| compound | space group | system | theory | remark | lowest principal value of the saddle's elastic dipole less the ground state's orientation average (positive if it expands the crystal) [eV] | middle principal value of the saddle's elastic dipole less the ground state's orientation average (positive if it expands the crystal) [eV] | highest principal value of the saddle's elastic dipole less the ground state's orientation average (positive if it expands the crystal) [eV] |
|---|---|---|---|---|---|---|---|
| rutile SnO2 | P42/mnm | Zr migration by the interstitial mechanism, path: the lowest for long-range travel along one line, charge +4 | DFT (PBEsol) | not checked against measurements | -7.4 | 3.8 | 3.8 |
| hafnon (hafnium orthosilicate) | - | Pt_i migration, path: the lowest for long-range travel along one line, charge 0 | DFT (PBEsol) | not checked against measurements | -0.5 | 0.2 | 5.4 |